Computed values

| Crystal | Space group | Functional | Result |
|---|---|---|---|
| orthorhombic Sr$_{4}$BiSbO | Cmcm, #63 | r2SCAN+rVV10 | elastic constant (C11) 94.2 GPa; elastic constant (C12) 24.1 GPa; elastic constant (C13) 21.7 GPa; elastic constant (C22) 73.0 GPa; elastic constant (C23) 23.2 GPa; elastic constant (C33) 94.0 GPa |
| tetragonal CaTi$_{2}$Sb$_{2}$O | P4/mmm, #123 | DFT-r2SCAN | states at Fermi level with spin-orbit coupling 0.18 per eV per atom |
| tetragonal Y$_{3}$ScCu$_{4}$ | P4/mmm, #123 | DFT-r2SCAN | formation energy -0.23 eV/atom |
| monoclinic RbNaCdCl$_{4}$ | P2$_{1}$/m, #11 | r2SCAN+rVV10 | mean Bader charge (Rb) 0.88 e; mean Bader charge (Na) 0.89 e; mean Bader charge (Cd) 1.13 e; mean Bader charge (Cl) -0.72 e |
| MnC₆H₂O₄N₂·2H₂O | P1̄ | r2SCAN+rVV10 | formation energy -0.75 eV/atom |
| VCrRh6 | P4/mmm | DFT-r2SCAN | volume 13.5 Å³/atom |
| rhombohedral YScGeSe | R3m, #160 | DFT-r2SCAN | volume 23.0 Å³/atom |
| monoclinic Ba$_{3}$AlP$_{3}$ | P2$_{1}$/c, #14 | r2SCAN+rVV10 | distance to the next valence band 0.00 eV |